Computed values

With GGA-PBEsol, we obtain for PbZn7O8 [P3m1] (+1.5% biaxial strain in the (0001) plane) a hole effective mass (harmonic mean over directions) of 2.052 m₀, an energy relative to the unstrained structure of 3.007 meV atom⁻¹ and an avg. in-plane stress (+ = tension) of 2.681 GPa.